Calculated properties

ScHfAu4 intermetallic [#12], (010) slab, slab thickness = 3.5 Å | r²SCAN | mean distance to the nearest neighbour: 2.706 Å | distance between the film's outermost nuclei: 2.577 Å | shortest distance between two atoms: 2.691 Å
Ca6O5F [C2/m], (010) surface, 15.2 Å film | AM05 | work function: 1.61 eV
AgAu2InSb2 [P-4m2], neutral In vacancy, 24-atom cell | HSEsol | density of states within about 0.4 eV of the Fermi level: 0.316 states/eV per atom
Sr2BaTeS2 [#9] | GGA-PBEsol | mean electronic relative permittivity: 5.427 | long-wavelength refractive index (mean over directions): 2.330
RaPtBr3Cl3 [Cm] | GGA-PBEsol | volume: 28.8 Å³ per atom
RhNiZn2 intermetallic [#225], (110) slab, slab thickness = 4.1 Å | HSE (remark: doubtful: it includes the strain energy of another functional's geometry) | surface energy: 1.60 J/m²
magnesium sulfide MgS2 [#166], (11-20) slab, slab thickness = 9.8 Å | r²SCAN | surface energy: 0.68 J/m²
BaCu2Al intermetallic [#166], (10-10) slab, slab thickness = 6.2 Å | HSEsol | calculated band gap: 0.00 eV
HfAl intermetallic, (110) surface slab, thickness ≈ 12 Å | GGA-PBEsol | lattice constant a: 4.275 Å | lattice constant b: 5.633 Å | mean distance to the nearest neighbour: 2.719 Å | height between the outermost atoms: 10.77 Å
Tl2SeCl2Br4 [#87], (101) slab, slab thickness = 5.8 Å | r²SCAN | electron affinity: 4.63 eV
francium lead fluoride FrPbF3 [#161], Bi_Pb defect, substitution level 1/6 | PBEsol+SOC (remark: doubtful: the moment doesn't fit the electron count, so bands are partly filled on this k-mesh) | net spin moment of the cell: 0.527 μB | largest spin moment on one atom: 0.174 μB | largest orbital moment on one atom, in size: 0.059 μB
VMo3S6Se2 [#156], Vac_S[0] defect (site 3 of 6), 36-atom supercell | DFT-LDA | density of states within about 0.4 eV of the Fermi level: 0.263 states/eV per atom | spin polarisation near the Fermi level: -8.64 % | net spin moment of the cell: 1.682 μB | largest spin moment on one atom: 0.655 μB